Simulation summary

Co$_{2}$B (space group I4/mcm, no. 140) by PBEsol+DMFT → largest long-lived d-shell local moment in the paramagnetic state 0.452 Bohr magnetons, largest instantaneous d-electron local moment 1.493 Bohr magnetons
FeSn2 (space group I4/mcm), Re substituting for Fe, 1 in 8 by EV93 (remark: not the ground state) → D(E) averaged from about 0.4 eV below to about 0.4 eV above E$_{F}$ 0.555 states/eV per atom, electron spin polarization in an energy window around E$_{F}$ -23.87 %, total magnetic moment per cell 12.98 Bohr magnetons, max. atomic spin moment m$_{s}$ 2.189 Bohr magnetons